| Formula | Symmetry | Case | Theory | Remark | Result |
|---|---|---|---|---|---|
| Li2UN2 | P-3m1 | (11-20) surface, 6.9 Å film | DFT (r2SCAN) | - | net moment 0.4 μB/atom |
| In2ZnCaN2 | Imma | - | DFT (PBEsol) | doubtful: the cell and its end members may not have kept one structure | energy of mixing from CaInN and ZnInN in the P4/nmm structure 84.19 meV/atom |
| Sn3TaS2Se6 | P3m1 | neutral sulfur-on-selenium antisite defect (site 5 of 6), 36-atom cell | HISS | - | density of states within about 0.4 eV of the Fermi level 0.166 states/eV per atom |
| NbYN2O(0 1 0) surface | Pmc21 | 6.2 Å film | MACE-MPA-0 (machine-learned potential) | - | surface energy 0.8 J/m2 |
| ReO2F3 | P21/c | nitrogen incorporated on the oxygen sublattice (site 2 of 2), 1 in 16 | hybrid DFT (HSE06) | doubtful | calculated widest gap near the Fermi level 2.960 eV |
| AlZn2AgS4 | I-42m | - | hybrid DFT (HSE06) | - | calculated widest gap near the Fermi level 3.093 eV; calculated gap between filled and empty levels 3.093 eV |
| CuPd3SrB | P6/mmm | neutral missing boron atom, 36-atom cell, from the pure elements | BEEF-vdW | doubtful: it includes the strain energy of another functional's geometry | defect formation energy 0.3 eV |
| IrRu5V2 | Amm2 | - | DFT (r2SCAN) | - | density of states within about 0.4 eV of the Fermi level 1.091 states/eV per atom |